Relaxed structures from a DFT study of interstitial O near the interface of amorphous SiO2 on amorphous InGaZnO4

They can include metastable forms and reference structures, such as a clean host or a free molecule. Learned potentials proposed many of the starting structures, and made any amorphous part.

A periodic cell (Ga40In40O301Si70Zn40), relaxed in HSE06:
491
Lattice="11 11 0 -11 11 0 0 0 26.3236" pbc="T T T"
O 4.752 10.322 0.023
Si -1.69 10.088 0.089
Si 9.312 10.082 0.079
O -3.379 9.98 0.175
O 7.621 9.976 0.16
O -1.245 11.559 0.4
O 9.756 11.555 0.38
O -4.284 12.905 0.413
O 6.712 12.911 0.397
O 1.554 7.502 0.516
O 1.557 18.506 0.527
Zn 0.443 5.811 0.587
Zn -2.16 13.157 0.604
Zn 8.841 13.154 0.573
O -6.357 14.767 0.556
O 4.646 14.783 0.557
Zn 0.441 16.816 0.585
O 2.153 2.509 0.71
Ga -4.73 11.167 0.72
Ga 6.275 11.171 0.697
O 2.178 13.519 0.717
O -8.841 10.464 0.815
O 2.12 10.467 0.8
In -5.599 5.815 0.923
In 5.397 5.806 0.915
O -1.462 6.056 0.997
O -1.464 17.055 0.995
O -4.327 7.458 1.115
O 6.662 7.454 1.105
O -1.006 9.056 1.164
O -1.005 20.056 1.159
In -2.364 7.604 1.899
Ga 0.921 8.738 1.908
In -2.371 18.607 1.881
Ga 0.922 19.727 1.928
Zn 3.004 3.874 1.963
Zn 2.993 14.9 1.978
O -1.945 3.218 2.159
O 1.057 4.745 2.19
In -9.091 12.014 2.192
In 1.893 12.029 2.182
O -1.958 14.238 2.184
O 1.047 15.751 2.19
O -4.968 10.783 2.477
O 6.047 10.817 2.459
O 4.314 5.417 2.664
Zn 4.603 9.424 2.684
O 4.316 16.435 2.676
Ga -0.315 3.624 2.849
O 2.701 8.494 2.824
Zn -6.404 9.401 2.75
O -8.308 8.475 2.86
Ga -0.321 14.632 2.864
O -0.039 7.503 3.087
O -10.264 10.274 3.12
O 0.734 10.274 3.118
O -0.052 18.501 3.096
O -5.019 13.842 3.176
O 5.994 13.883 3.183
O 0.45 2.028 3.319
O 3.502 10.971 3.315
O 0.435 13.026 3.293
O -7.502 10.934 3.378
O -7.859 13.505 3.394
O 3.122 13.561 3.436
Zn -3.155 13.521 3.482
Zn 7.856 13.529 3.468
O 8.155 8.579 3.64
Zn 3.665 7.015 3.713
O -2.833 8.565 3.673
Zn -3.597 10.318 3.846
Zn 7.405 10.332 3.832
Ga -5.447 15.515 3.789
Ga 5.546 15.546 3.805
Zn 3.65 18.011 3.767
O -3.998 5.657 3.947
Zn 0.801 5.918 3.896
O -3.988 16.628 3.898
Zn 0.789 16.924 3.903
In -5.983 12.22 4.024
In 5.025 12.243 3.984
Ga 2.24 9.884 4.138
O 5.131 8.249 4.204
Ga -8.786 9.865 4.181
O -2.449 11.853 4.23
O 8.547 11.868 4.234
O -5.877 8.236 4.283
O -0.701 4.578 4.444
O -0.653 15.546 4.497
In -0.375 0.633 4.642
In -0.367 11.641 4.636
Zn 6.825 7.423 4.807
In -1.028 8.193 4.785
In -1.071 19.182 4.787
O 2.416 6.212 4.935
Zn -4.163 7.436 4.88
O 2.4 17.153 4.943
Ga -8.49 13.214 5.122
O 6.15 10.931 5.234
Ga 2.551 13.228 5.166
O -4.836 10.914 5.267
In -2.61 4.98 5.394
O -9.29 11.566 5.416
O 1.735 11.582 5.377
O -6.252 15.599 5.433
In -2.613 15.962 5.378
O 4.755 15.613 5.468
O -3.718 14.184 5.566
O 7.301 14.191 5.584
O -8.412 9.031 5.736
O 2.653 9.068 5.695
O -0.467 9.877 5.732
O -0.514 20.87 5.721
O -2.438 17.975 5.819
O -2.375 6.985 5.858
Zn 5.046 9.372 5.912
O -6.814 12.865 5.906
O 4.253 12.909 5.885
O 1.757 3.649 5.973
Zn -5.951 9.349 5.98
O 0.233 7.063 6.116
O 0.166 18.043 6.122
Zn -0.157 3.681 6.235
Ga 3.09 4.946 6.245
O -0.901 1.884 6.298
In -3.079 12.285 6.335
O -0.881 12.88 6.289
O 1.862 14.579 6.254
Zn -0.142 14.682 6.328
Ga 3.134 15.999 6.287
In 7.93 12.264 6.352
Ga 1.962 7.549 6.478
Ga 1.863 18.552 6.548
Ga 5.651 14.557 6.739
Ga -5.439 14.539 6.769
O -4.763 7.969 6.944
O 6.18 7.972 6.864
In 1.986 10.517 7.236
O -1.514 4.803 7.279
In -9.009 10.526 7.285
O -1.575 15.812 7.28
O 3.167 6.443 7.394
Ga -0.964 6.658 7.491
O 4.26 10.182 7.539
O 8.097 10.51 7.459
O -2.871 10.553 7.482
O 2.953 17.383 7.461
Ga -1.01 17.641 7.521
Zn -0.99 9.882 7.603
O -6.785 10.171 7.56
Ga 4.504 12.005 7.615
O -4.913 12.866 7.591
O 6.135 12.87 7.584
Zn -1.02 20.879 7.6
O 3.841 3.919 7.741
O -4.378 4.938 7.661
Ga -6.529 11.991 7.663
O -4.485 15.914 7.678
Ga 7.476 8.802 7.87
Ga -3.466 8.857 7.887
O 4.002 14.907 7.908
Zn 5.283 6.541 7.963
O 2.742 12.283 8.145
O 1.647 8.635 8.17
O -1.813 19.146 8.248
O 1.59 19.649 8.223
Zn -0.572 1.734 8.315
O -1.762 8.158 8.266
O -8.244 12.292 8.34
Zn -0.64 12.686 8.326
Zn -5.272 6.644 8.404
O -10.709 11.008 8.434
O -2.528 13.245 8.371
O 8.511 13.249 8.434
O 0.311 10.999 8.457
Ga 2.393 14.035 8.457
Ga -3.011 4.046 8.586
Ga -3.096 15.041 8.604
Ga 2.54 3.077 8.705
O 0.559 14.28 8.721
O 0.681 3.277 8.837
O 0.398 6.179 8.761
O 0.341 17.189 8.804
Ga -4.15 12.402 9.32
In 2.284 7.008 9.395
O 4.447 7.626 9.428
Ga 6.813 12.515 9.368
In 2.285 17.969 9.416
O -6.648 7.619 9.497
O -4.151 9.014 9.6
O 6.837 9.105 9.589
In 4.76 9.642 9.639
O 5.038 11.742 9.648
Ga -0.236 15.689 9.649
Ga -0.184 4.707 9.659
In -6.234 9.595 9.712
O -5.926 11.667 9.672
Zn 4.82 15.087 9.832
O -2.027 4.903 9.914
O 6.632 14.325 9.917
O -2.068 15.88 9.906
Zn 0.959 9.657 9.976
O -4.255 14.19 9.985
Zn 0.924 20.631 9.99
O 3.11 14.014 10.254
O -4.711 6.101 10.434
O -7.658 14.09 10.441
O 3.464 16.549 10.591
O 3.322 5.769 10.708
O 2.894 10.124 10.692
O -3.246 11.562 10.686
In 8.336 9.754 10.832
O -8.115 10.109 10.777
O 10.311 10.35 10.846
O 7.663 11.751 10.802
O -4.755 16.849 10.784
In -2.604 9.53 10.897
O -0.649 10.241 10.904
Zn -5.791 14.943 10.928
In -7.797 12.106 11.018
In 3.21 12.115 11.004
O 1.398 8.03 11.129
O 1.391 18.986 11.115
Ga -3.06 5.827 11.203
Ga 4.78 6.841 11.18
O 0.513 4.991 11.346
Ga -6.226 6.695 11.322
O 0.481 15.927 11.338
Ga -3.021 16.692 11.331
O -1.21 2.5 11.449
O -1.132 13.381 11.395
Zn 2.316 15.259 11.526
Zn 2.373 4.359 11.589
O -2.015 7.273 11.652
In -3.14 13.414 11.712
O -1.994 18.139 11.74
Ga -0.381 0.895 11.847
In 7.76 13.661 11.794
Ga -0.336 11.791 11.866
O 1.324 1.577 11.977
O 4.749 8.519 12.045
O 1.345 12.502 12.006
O -6.247 8.429 12.073
O -5.137 13.261 12.311
In 0.153 6.917 12.368
O 5.755 13.484 12.358
In 0.147 17.869 12.364
Zn -0.441 3.849 12.633
O -3.371 4.63 12.57
Zn -0.623 14.844 12.611
O -3.011 15.345 12.622
In -8.294 8.882 12.741
In 2.703 8.918 12.732
O 7.586 9.484 12.743
O -3.397 9.412 12.817
O -6.058 15.517 12.874
O 4.441 5.844 13.129
O 3.657 12.108 13.075
O -7.352 12.166 13.107
O 4.597 16.678 13.088
O 9.963 11.036 13.413
O 2.218 17.823 13.386
O 2.328 4.229 13.536
O 2.125 6.92 13.519
Ga -5.228 9.092 13.531
Ga 5.776 9.2 13.507
O -1.065 11.022 13.457
Si -5.808 12.423 13.55
O 2.491 15.138 13.455
Zn -2.471 18.922 13.495
Zn -2.469 7.841 13.558
Si 5.159 12.526 13.552
O -0.769 5.508 13.671
O -0.6 8.362 13.732
O -5.06 10.987 13.657
O 5.975 11.12 13.687
Zn 7.949 11.187 13.716
O -0.667 16.486 13.721
O -0.581 19.377 13.691
O -9.606 10.113 13.767
O 1.371 10.11 13.773
Zn -3.081 11.094 13.824
In 5.997 15.21 13.899
Si 3.144 16.588 13.899
In 1.92 2.066 13.993
Si 2.987 5.644 14.017
In 1.932 13.056 13.98
O 8.249 13.085 14
O -0.125 2.666 14.142
O -2.781 13.031 14.101
O -0.141 13.671 14.124
Si -0.141 20.86 14.149
Si -0.154 9.847 14.18
In -4.428 14.84 14.197
O -4.301 7.697 14.426
O 6.724 7.819 14.422
O -6.898 9.151 14.539
O 4.113 9.203 14.511
O -5.625 13.318 14.847
O 5.158 13.53 14.786
Si -1.513 2.521 14.974
Si -1.481 13.498 15.001
Si -1.208 5.425 15.222
Si -1.216 16.431 15.224
O -2.323 17.609 15.442
O -1.879 3.996 15.547
O -2.304 6.611 15.492
O -1.94 14.992 15.506
O -4.652 16.344 15.472
O 3.429 16.613 15.492
O -4.599 5.26 15.55
O 3.375 5.656 15.57
Si -3.965 17.75 15.617
Si -3.953 6.685 15.662
O -0.618 9.997 15.743
O -0.631 21 15.705
O -8.835 12.994 15.958
O 2.111 12.966 15.953
O 0.093 5.625 16.143
Si -6.917 9.659 16.09
Si 4.079 9.661 16.08
O -1.259 1.517 16.208
O 0.033 16.616 16.197
O -5.595 10.567 16.295
O 5.397 10.565 16.303
O -1.213 12.527 16.254
O -8.225 10.493 16.507
O 2.766 10.48 16.508
O -3.08 10.78 16.472
O 7.909 10.755 16.499
Si -1.471 10.987 16.683
Si 9.516 10.983 16.657
Si 3.604 16.098 17.021
Si 3.606 5.09 17.069
O -4.328 7.373 17.068
O 6.667 7.38 17.051
O -6.754 8.443 17.125
O 4.237 8.415 17.083
Si -8.504 11.978 17.13
Si 2.479 11.965 17.127
O -6.571 14.718 17.059
O 4.396 14.717 17.07
Si -4.473 11.167 17.26
Si 6.521 11.171 17.263
O 6.312 12.767 17.414
O -4.666 12.762 17.45
O 2.117 4.91 17.704
Si 0.603 5.477 17.656
O 2.114 15.943 17.657
Si 0.596 16.484 17.684
Si -5.719 7.474 17.891
Si 5.279 7.478 17.88
Si 4.958 13.504 17.945
O 4.486 6.083 18.001
O -7.199 12.398 18.014
O 3.784 12.396 18.001
Si -6.028 13.505 17.957
O 4.473 17.089 17.968
O -1.073 10.736 18.215
O 9.952 10.737 18.182
O -9.716 11.915 18.194
O 1.273 11.888 18.201
O 0.57 6.973 18.282
O 0.561 17.981 18.303
O -0.402 4.526 18.498
O -0.383 15.519 18.538
O -4.509 10.495 18.73
O 6.473 10.529 18.747
Si -0.052 0.689 19.037
Si -0.056 11.681 19.059
O -0.895 2.046 19.282
O -5.247 8.049 19.339
O 5.749 8.071 19.32
O -0.891 13.042 19.305
O -5.66 14.081 19.429
O 5.333 14.07 19.422
O 2.594 8.091 19.602
O 2.595 19.094 19.613
Si 1.149 7.37 19.721
Si 1.152 18.371 19.738
Si -0.65 3.554 19.763
Si -0.645 14.546 19.796
Si -5.122 9.577 19.901
Si 5.867 9.593 19.903
O -6.65 9.94 20.319
O 4.337 9.941 20.325
O -10.686 11.019 20.45
O 3.123 4.009 20.469
O 0.165 8.39 20.494
O 0.314 11.017 20.472
O 3.113 14.991 20.468
O 0.17 19.388 20.516
O 1.334 6.021 20.575
O 1.339 17.013 20.577
O 0.657 3.51 20.699
O -1.892 4.078 20.68
O 0.653 14.501 20.741
Si -6.298 14.832 20.688
Si 4.695 14.829 20.676
O -1.896 15.069 20.699
O 5.283 5.333 20.884
Si -7.664 8.813 20.865
Si 3.333 8.802 20.861
O 5.257 16.339 20.87
Si 1.77 4.574 21.109
Si 1.773 15.569 21.122
O -4.271 9.763 21.249
Si 0.621 9.703 21.338
O 6.715 9.766 21.256
Si 0.624 20.719 21.335
O -6.947 7.646 21.743
O 4.056 7.635 21.732
O 2.188 9.547 21.721
O -8.808 9.572 21.716
O -6.039 13.979 22.031
O 4.966 13.988 22.026
Si -5.984 6.393 22.07
Si 5.021 6.389 22.076
Si -2.181 3.957 22.265
Si -2.186 14.948 22.284
O -4.521 6.948 22.414
O 6.476 6.954 22.433
O -3.467 14.017 22.549
O 7.541 14.023 22.532
O 1.909 4.733 22.701
O -0.163 9.797 22.724
O 1.918 15.744 22.711
O -0.169 20.82 22.716
O -2.101 8.033 22.832
Si -4.233 10.35 22.773
Si 6.756 10.357 22.778
O -2.095 19.03 22.824
O -4.92 11.81 22.878
O 6.083 11.823 22.886
O -0.847 3.427 23
O -2.46 5.409 22.976
Si -4.894 13.406 23.006
Si 6.113 13.421 23
O -0.855 14.415 23.02
O -2.463 16.403 22.989
O -2.652 10.6 23.073
O 8.338 10.593 23.08
Si -3.142 6.871 23.204
Si -3.136 17.871 23.209
O 4.368 5.558 23.331
O 4.375 16.566 23.334
Si -1.564 9.464 23.402
Si 9.436 9.464 23.396
O -4.877 9.343 23.832
O 6.099 9.359 23.84
Si 2.917 5.067 23.9
Si 2.928 16.072 23.909
O -5.231 13.864 24.523
O 5.779 13.892 24.515
Si -0.441 3.463 24.57
Si -0.437 14.459 24.587
O 2.371 6.355 24.732
O 0.725 2.376 24.817
O 2.961 3.704 24.784
O -3.411 6.908 24.811
O 0.734 13.379 24.833
O 2.974 14.703 24.784
O 2.382 17.352 24.752
O -3.4 17.915 24.816
O -1.321 9.413 24.987
O -1.316 20.402 24.98
O -8.17 9.097 25.076
O 2.829 9.096 25.073
O -8.03 11.933 25.095
O 2.979 11.934 25.102
O -0.115 4.951 25.167
O -0.113 15.953 25.169
O -1.872 3.199 25.32
O -1.864 14.195 25.346
Si 2.234 2.376 25.419
Si 2.248 13.38 25.424
In 6.2 8.446 25.624
In -4.794 8.454 25.632
In -2.299 5.281 25.652
Si 2.754 7.59 25.71
In -2.302 16.276 25.654
Si 2.759 18.596 25.722
Si -7.834 10.496 25.875
Si 3.152 10.493 25.879
Si -5.056 14.215 26.089
Si 5.946 14.231 26.086
O -6.687 7.307 26.203
O 4.307 7.295 26.188
O -4.127 4.566 26.313
O -6.229 10.333 26.313
O -4.136 15.559 26.298

A periodic cell (Ga40In40O301Si70Zn40, charge -1, net moment 1 μB), relaxed in HSE06:
491
Lattice="11 11 0 -11 11 0 0 0 26.3236" pbc="T T T"
O -4.131 15.561 -0.002
Si -1.693 10.075 0.082
Si 9.318 10.083 0.086
O -3.385 9.966 0.166
O 7.63 9.971 0.169
O -1.255 11.555 0.353
O 9.76 11.558 0.38
O -4.289 12.902 0.411
O 6.722 12.901 0.402
O 1.564 7.507 0.533
O 4.646 14.761 0.548
O 1.549 18.505 0.519
Zn -2.155 2.155 0.587
Zn 0.436 5.825 0.591
Zn -2.155 13.153 0.59
O -6.358 14.771 0.56
Zn 0.439 16.811 0.587
O 2.167 2.512 0.713
Ga -4.729 11.161 0.707
Ga 6.279 11.162 0.706
O 2.174 13.51 0.723
O -8.852 10.473 0.804
O 2.174 10.472 0.822
In -5.619 5.796 0.91
In 5.393 5.807 0.93
O -1.469 6.059 0.983
O -1.465 17.064 0.987
O -4.358 7.447 1.096
O 6.658 7.455 1.116
O -1.012 9.061 1.17
O -1.002 20.058 1.168
In -2.388 7.611 1.854
In -2.373 18.608 1.88
Ga 0.92 19.725 1.922
Zn 2.984 3.888 1.979
Ga 0.958 8.723 1.957
Zn 2.978 14.872 2.005
O -1.955 3.239 2.162
O 1.047 4.743 2.182
In -9.096 12.02 2.192
In 1.914 12.015 2.215
O -1.975 14.253 2.156
O 1.038 15.74 2.187
O -4.965 10.781 2.463
O 6.038 10.778 2.459
O 4.305 5.417 2.676
Zn -6.399 9.397 2.731
Zn 4.59 9.395 2.748
O 4.295 16.413 2.663
Ga -0.319 3.62 2.849
O -8.297 8.48 2.837
Ga -0.332 14.614 2.849
O 2.712 8.481 2.881
O -0.029 7.479 3.081
O -10.26 10.268 3.108
O 0.761 10.26 3.126
O 5.979 13.866 3.15
O -0.042 18.493 3.09
O 0.381 12.989 3.242
O -5.026 13.842 3.176
O 0.426 2.013 3.286
O -7.499 10.946 3.347
O 3.518 10.94 3.373
O -7.89 13.54 3.433
Zn -3.157 13.51 3.453
O 3.084 13.518 3.452
Zn 7.848 13.542 3.474
O -2.858 8.559 3.617
O 8.161 8.564 3.646
Zn 3.644 18.001 3.743
Zn 3.65 7.003 3.77
Zn -3.584 10.314 3.834
Zn 7.412 10.317 3.833
Ga -5.466 15.509 3.796
Ga 5.543 15.527 3.786
O -3.989 5.623 3.878
Zn 0.796 5.907 3.911
O -4 16.607 3.916
Zn 0.788 16.906 3.898
In -5.969 12.202 4.007
In 5.044 12.221 3.979
Ga -8.777 9.868 4.16
Ga 2.225 9.911 4.239
O -2.46 11.86 4.218
O 8.551 11.862 4.21
O -5.88 8.218 4.257
O 5.142 8.212 4.262
O -0.654 4.535 4.48
O -0.667 15.542 4.473
In -0.374 0.631 4.633
In -0.358 11.636 4.643
Zn -4.178 7.404 4.81
Zn 6.832 7.397 4.844
In -1.073 8.155 4.751
In -1.061 19.171 4.78
O 2.395 17.177 4.937
O 2.41 6.135 4.951
O -4.844 10.883 5.248
O 6.174 10.906 5.24
Ga -8.45 13.212 5.169
Ga 2.582 13.174 5.237
In -2.599 4.98 5.369
O 1.736 11.535 5.404
O -9.276 11.569 5.381
In -2.605 15.945 5.376
O 7.314 14.197 5.527
O -6.257 15.573 5.456
O 4.765 15.662 5.453
O -3.718 14.166 5.57
O -8.404 9.024 5.71
O -0.555 9.854 5.662
O -0.46 20.853 5.704
O -2.453 6.985 5.795
O 2.639 9.02 5.755
O 4.344 12.973 5.844
O -2.43 17.96 5.812
Zn 5.05 9.328 5.947
O -6.751 12.879 5.889
Zn -5.94 9.314 5.969
O 0.171 7.001 6.085
O 0.164 18.027 6.116
O 1.852 3.569 6.243
O 1.853 14.611 6.166
O -0.899 1.877 6.286
Zn -0.14 3.673 6.304
Ga 3.143 4.979 6.309
In -3.068 12.254 6.332
In 7.923 12.276 6.327
O -0.906 12.904 6.262
Zn -0.118 14.685 6.3
Ga 3.131 15.994 6.276
Ga 1.879 7.524 6.511
Ga 1.87 18.535 6.518
Ga -5.361 14.508 6.721
Ga 5.635 14.554 6.702
O 6.215 7.947 6.955
O -4.794 7.952 6.963
In -9.023 10.488 7.243
O -1.539 4.818 7.269
O -1.557 15.798 7.274
In 2.078 10.467 7.449
O 8.167 10.536 7.432
O 3.018 6.397 7.455
Ga -0.95 6.639 7.534
Zn -0.977 9.836 7.547
O -6.767 10.143 7.548
O 4.311 10.2 7.519
O -2.864 10.527 7.459
O 2.951 17.38 7.454
Ga -1.005 17.633 7.519
O -4.392 4.932 7.635
Ga -6.506 11.963 7.633
Ga 4.543 12.024 7.617
O -4.879 12.825 7.582
O 6.172 12.901 7.555
Zn -0.975 20.84 7.582
O -4.423 15.89 7.665
Ga -3.482 8.847 7.868
Ga 7.503 8.875 7.865
O 2.75 12.405 7.854
O -7.024 14.866 7.891
O 3.988 14.928 7.91
O 1.49 8.555 8.147
O -8.267 12.255 8.144
O -1.789 8.131 8.24
O -1.807 19.143 8.239
O 1.576 19.63 8.196
Zn -0.642 1.673 8.317
Zn -0.631 12.681 8.286
Zn -5.295 6.621 8.392
Zn 5.685 6.642 8.38
O -10.702 10.992 8.434
O 0.256 11 8.393
O -2.517 13.224 8.409
O 8.497 13.271 8.432
Ga 2.387 3.001 8.476
Ga 2.41 14.033 8.511
Ga -3.026 4.067 8.575
Ga -3.047 15.015 8.588
O 0.573 14.275 8.729
O 0.564 3.255 8.757
O 0.371 6.166 8.821
O 0.332 17.181 8.811
In 2.298 7.013 9.41
Ga -4.177 12.445 9.359
Ga 6.803 12.559 9.374
In 2.273 17.959 9.41
O -6.669 7.619 9.506
O 4.365 7.667 9.58
O -4.17 9.094 9.578
O 6.82 9.156 9.562
O 5.044 11.819 9.583
Ga -0.207 4.673 9.685
In -6.261 9.601 9.679
In 4.719 9.697 9.709
O -5.973 11.691 9.652
Ga -0.22 15.675 9.663
Zn -6.166 15.017 9.782
Zn 4.803 15.044 9.837
O -2.041 4.905 9.917
O 2.661 10.415 9.89
O -4.375 14.256 9.913
O 6.63 14.367 9.921
O -2.053 15.845 9.923
Zn 0.867 9.654 9.997
Zn 0.911 20.634 9.984
O 3.109 13.936 10.283
O -7.868 13.962 10.259
O -4.684 6.182 10.424
O -4.696 17.04 10.363
O 3.455 5.493 10.482
O 3.494 16.524 10.571
O -8.14 10.096 10.745
In 8.307 9.801 10.813
O 10.291 10.361 10.834
O -3.326 11.684 10.792
O 7.687 11.814 10.798
In -2.665 9.648 10.872
O -0.717 10.313 10.874
In -7.804 12.082 11.035
In 3.163 11.997 11.071
O 1.37 18.98 11.108
Ga -3.045 5.873 11.193
Ga 4.771 6.577 11.233
O 1.511 8.065 11.182
Ga -3.072 16.787 11.211
O 0.561 4.98 11.335
Ga -6.222 6.723 11.305
O 0.532 15.941 11.332
O -1.179 2.539 11.46
Zn 2.39 4.234 11.528
O -1.216 13.458 11.465
Zn 2.371 15.24 11.529
O -1.972 7.291 11.646
O -2.032 18.208 11.684
Ga -0.408 0.899 11.839
In -3.257 13.598 11.788
In 7.788 13.72 11.803
O 4.415 9.889 11.915
Ga -0.404 11.848 11.878
O 1.309 1.518 11.999
O -6.256 8.464 12.079
O 1.307 12.477 12.052
In 0.176 6.908 12.348
O -5.257 13.407 12.348
O 5.798 13.532 12.387
In 0.1 17.884 12.356
O 4.774 7.895 12.486
O -3.376 4.693 12.566
Zn -0.455 14.82 12.63
O -3.396 15.568 12.554
Zn -0.339 3.836 12.672
In -8.307 8.891 12.738
O 7.497 9.57 12.69
O -3.424 9.454 12.786
O 4.487 5.4 13.024
In 2.778 8.747 12.971
O -7.358 12.07 13.107
O 3.656 12.246 13.101
O 4.566 16.725 13.076
O 2.174 6.718 13.446
Ga 5.701 9.35 13.446
O 9.929 11.038 13.406
O 2.183 17.856 13.408
Zn -2.55 18.993 13.442
O 2.336 4.05 13.469
Zn -2.465 7.891 13.517
Ga -5.235 9.163 13.535
O -1.035 10.995 13.454
O 2.454 15.177 13.465
Si -5.843 12.487 13.565
Si 5.17 12.618 13.597
O -0.742 5.5 13.663
O -0.58 8.341 13.73
O -5.037 11.08 13.709
Zn 7.929 11.236 13.722
O -0.761 16.472 13.668
O -0.64 19.389 13.673
O 1.406 10.043 13.819
O -9.636 10.107 13.777
Zn -3.058 11.153 13.751
Si 3.091 5.451 13.909
O 5.986 11.236 13.857
In -4.992 15.18 13.915
In 6 15.293 13.884
Si 3.122 16.623 13.904
In 1.907 1.946 14.016
O -2.746 13.051 14.007
In 1.933 13.084 14.025
O 8.267 13.133 13.998
Si -0.179 20.862 14.144
O -0.109 2.646 14.179
Si -0.134 9.826 14.188
O -0.122 13.675 14.165
O -4.28 7.781 14.441
O 6.777 7.976 14.485
O -6.901 9.19 14.539
O 4.122 9.241 14.614
O -5.812 13.498 14.796
O 5.128 13.66 14.799
Si -1.508 2.543 14.991
Si -1.519 13.518 14.98
Si -1.197 5.45 15.21
Si -1.25 16.431 15.208
O -4.68 16.446 15.423
O -4.605 5.333 15.542
O 3.418 5.524 15.488
O -2.29 6.64 15.466
O -1.923 14.995 15.531
O 3.438 16.632 15.491
O -2.317 17.625 15.472
O -1.86 4.022 15.561
Si -3.953 17.829 15.611
Si -3.933 6.745 15.658
O -0.622 9.982 15.744
O -0.651 21.014 15.703
O -8.841 12.965 15.986
O 2.131 12.985 15.996
O 0.093 5.665 16.142
Si -6.915 9.67 16.099
O 0.045 16.632 16.141
O -1.279 1.532 16.227
Si 4.078 9.692 16.171
O -1.261 12.517 16.22
O -5.606 10.593 16.305
O 5.373 10.609 16.402
O -8.23 10.479 16.544
O -3.085 10.745 16.5
O 7.905 10.765 16.541
O 2.752 10.496 16.599
Si -1.479 10.983 16.672
Si 9.509 10.995 16.669
Si 3.625 5.077 17.03
Si 3.611 16.118 17.021
O -4.296 7.405 17.084
O 6.683 7.405 17.078
O -6.732 8.444 17.117
O -6.562 14.707 17.098
O 4.4 14.738 17.101
O 4.231 8.438 17.159
Si -8.493 11.968 17.165
Si 2.483 11.997 17.183
Si -4.469 11.165 17.269
Si 6.534 11.193 17.317
O -4.654 12.762 17.445
O 6.328 12.792 17.453
Si 0.617 5.497 17.645
O 2.113 15.972 17.643
Si 0.587 16.497 17.637
O 2.131 4.936 17.668
Si -5.698 7.484 17.892
Si 5.294 7.479 17.895
O 4.492 6.085 17.96
O -7.181 12.386 18.038
Si -6.01 13.495 17.976
Si 4.97 13.529 17.972
O 4.488 17.104 17.969
O 3.791 12.428 18.053
O 9.972 10.743 18.185
O -1.055 10.752 18.203
O -9.691 11.916 18.246
O 0.586 6.987 18.287
O 1.275 11.953 18.257
O 0.545 17.986 18.283
O -0.379 4.54 18.497
O -0.385 15.525 18.5
O -4.522 10.504 18.744
O 6.504 10.544 18.8
Si -0.049 0.698 19.053
Si -0.073 11.706 19.071
O -0.89 2.06 19.278
O -5.246 8.054 19.349
O 5.758 8.061 19.348
O -0.925 13.058 19.314
O 5.357 14.093 19.446
O -5.639 14.065 19.453
O 2.607 8.104 19.615
O 2.584 19.098 19.6
Si 1.165 7.377 19.726
Si 1.139 18.376 19.717
Si -0.642 3.568 19.757
Si -0.651 14.569 19.771
Si -5.129 9.583 19.91
Si 5.886 9.583 19.927
O -6.659 9.939 20.326
O 4.359 9.946 20.35
O 3.122 3.986 20.468
O 0.176 8.391 20.502
O -10.716 11.03 20.476
O 0.278 11.025 20.484
O 3.119 15.009 20.463
O 0.159 19.396 20.497
O 1.357 6.024 20.573
O 1.33 17.025 20.568
O 0.654 3.52 20.707
O -1.888 4.087 20.674
O 0.655 14.513 20.708
Si -6.298 14.83 20.693
Si 4.699 14.841 20.691
O -1.885 15.109 20.692
O 5.258 5.342 20.883
Si -7.677 8.81 20.858
Si 3.338 8.818 20.874
O 5.265 16.347 20.888
Si 1.778 4.574 21.109
Si 1.769 15.579 21.106
Si 0.617 9.713 21.34
O 6.738 9.742 21.279
O -4.278 9.773 21.258
Si 0.61 20.716 21.333
O -6.966 7.644 21.741
O -8.82 9.571 21.707
O 2.188 9.577 21.717
O 4.048 7.647 21.755
O -6.037 13.993 22.047
O 4.956 13.992 22.039
Si -5.994 6.401 22.081
Si 5.013 6.396 22.081
Si -2.185 3.954 22.258
Si -2.177 14.964 22.275
O 6.475 6.948 22.43
O -4.537 6.966 22.431
O -3.458 14.03 22.531
O 7.538 14.015 22.518
O 1.917 4.739 22.702
O -0.162 9.789 22.731
O 1.911 15.742 22.698
O -0.167 20.801 22.723
O -2.105 8.026 22.819
Si -4.234 10.359 22.78
Si 6.766 10.352 22.79
O -2.103 19.033 22.836
O -4.906 11.825 22.887
O 6.083 11.816 22.874
O -0.853 3.429 23.001
O -2.478 5.404 22.968
Si -4.881 13.422 23.009
Si 6.113 13.413 22.996
O -0.847 14.424 23.009
O -2.46 16.409 22.999
O -2.652 10.592 23.082
O 8.345 10.6 23.102
Si -3.148 6.87 23.203
Si -3.144 17.874 23.217
O 4.369 5.567 23.342
O 4.363 16.571 23.341
Si -1.566 9.451 23.402
Si 9.437 9.461 23.409
O -4.893 9.359 23.835
O 6.111 9.352 23.847
Si 2.918 5.076 23.907
Si 2.911 16.075 23.904
O -5.21 13.885 24.526
O 5.79 13.874 24.515
Si -0.441 3.464 24.57
Si -0.439 14.459 24.58
O 2.367 6.361 24.74
O 2.356 17.362 24.73
O 0.73 2.383 24.818
O 2.964 3.71 24.788
O -3.409 6.908 24.809
O 0.73 13.378 24.834
O 2.958 14.711 24.787
O -3.413 17.912 24.822
O -1.328 9.38 24.986
O -1.305 20.397 24.991
O -8.177 9.101 25.07
O 2.83 9.101 25.078
O -8.026 11.939 25.09
O 2.976 11.939 25.097
O -0.118 4.954 25.163
O -0.116 15.949 25.169
O -1.868 3.192 25.323
O -1.872 14.195 25.328
Si 2.24 2.381 25.422
Si 2.242 13.381 25.432
In -2.304 5.273 25.645
In -4.814 8.447 25.622
In 6.191 8.45 25.638
Si 2.755 7.597 25.719
In -2.305 16.274 25.652
Si 2.745 18.596 25.709
Si -7.841 10.499 25.87
Si 3.17 10.501 25.877
Si -5.053 14.222 26.098
Si 5.951 14.216 26.086
O -6.703 7.293 26.182
O 4.307 7.295 26.194
O -4.13 4.558 26.305
O -6.236 10.328 26.311
O 4.778 10.329 26.303
